{"compound": "initially bare Ru(0001), then modified (added Cl: 4.0 per nm²)", "system": "recoil ejection of RuCl from the surface, kick along the outward normal to the group fragment of 1 Ru and 1 Cl as a whole with ligands that it shared with its neighbours, which has 9 Ru-Ru and 2 Cl-Ru bonds to the surface and whose Ru lies 1.95 Å below the highest atom, 0.76 nm² cell at 0 K, one trajectory after a recoil of 9.425 eV", "method": "r2SCAN molecular dynamics", "force pulling the fragment of 1 Ru and 1 Cl back (at 154.68 fs) [eV/Å]": 1.10, "force pulling the fragment of 1 Ru and 1 Cl back (at 199.32 fs) [eV/Å]": 0.62, "force pulling the fragment of 1 Ru and 1 Cl back (at 257.37 fs) [eV/Å]": 0.33}